Computed values

- ordered Ba₀.₂₅Sr₀.₇₅Te (Pm3̄m): r2SCAN + SOC magnitude of the valence-band spin splitting 0.00 meV, VB spin-splitting coefficient α 0.00 eV Å, split-off gap in the conduction band 0.009 eV, conduction-band spin splitting 0.00 meV, SOC-induced spin-splitting parameter α (conduction band) 0.00 eV Å
- Gd₂FrF₇ (Cmmm): r2SCAN V_zz(Fr) -21.6 ×10²¹ V/m², EFG asymmetry parameter η at the Fr site 0.78, V_zz(Gd) 6.89 ×10²¹ V/m², EFG asymmetry parameter η at the Gd site 0.74, size of the Gd NMR quadrupolar coupling C_Q 212 MHz, highest NQR transition frequency for Gd 115 MHz